First-principles data

crystal	symmetry	system	functional	heat of formation [eV atom⁻¹]	experimental value
Ga4SbP3	Pmn2_1	-	r2SCAN+rVV10	-0.4	-
Pd3As4P2	Pca2_1	-	r²SCAN	-0.3	-
LiHf2TaN4	P4/mmm	-	r²SCAN	-1.6	-
Pd8Zn3Al4Ge	Pm-3m	-	r²SCAN	-0.7	-
Sr7ZnMn16F48	P3	-	HSE	-3.2	-
LuInF6	P2_1/m	-	r²SCAN	-3.6	-
Cs2Ag2PtTe3	P2_1/m	-	r²SCAN	-0.6	-
KFeSi3O8	P3	-	r2SCAN+U	-2.7	-
Ti3B8O6N8	P-3	-	r²SCAN	-2.0	-
AuInTe2	P-4m2	-	r2SCAN+rVV10	-0.2	-
Ho2OCl3	C2/m	-	r2SCAN+rVV10	-3.0	-
Mg3Ga2W4O18	P321	no spin	r²SCAN	-2.4	-
BiIn2O3F3	P2/c	-	r2SCAN+rVV10	-2.2	-
La3GaC	Pnma	-	r²SCAN	-0.4	-
WRe2C2	P6_3/mmc	-	r²SCAN	-0.1	-
PbCu16In8B7Se31Cl	P1	-	r2SCANh	-0.4	-
CuAlBPN4	I-4	-	r²SCAN	-0.7	-
InZrN2	R-3m	no spin	r²SCAN	-0.8	-
SrCaZn2O4	P2_1/m	-	r²SCAN	-2.3	-
GaTiTeSe2Cl	P-3m1	-	r2SCAN+D4	-1.0	-
TaW2Mo	Pmma	-	r²SCAN	-0.1	-
Ca6C32F7	R3	-	r²SCAN	-1.0	-
Zr6Au3C4	R-3m	-	r²SCAN	-0.8	-
Ir3Si5	P2_1/c	-	r²SCAN	-0.7	-
corundum-type In2S3	-	-	GGA-PBEsol	-0.6	In2S3 (I41/amd): formation enthalpy = -355.8 kJ/mol (298 K)
TlLu7Ge4O20	Pc	-	r²SCAN	-2.9	-
AlSeF7	P-1	-	rev-vdW-DF2	-2.6	-
Nb3Sn2C2	R-3m	-	GGA-PBEsol	-0.4	-
LiBeVO4	I-4	-	r²SCAN	-2.6	-
MnTiW4Se12	P-6	-	r²SCAN	-0.7	-
Ti2Te3S	Pm	-	r2SCAN+rVV10	-1.0	-
Ga2TeSe	Pmma	-	HSE06+D3	-0.5	-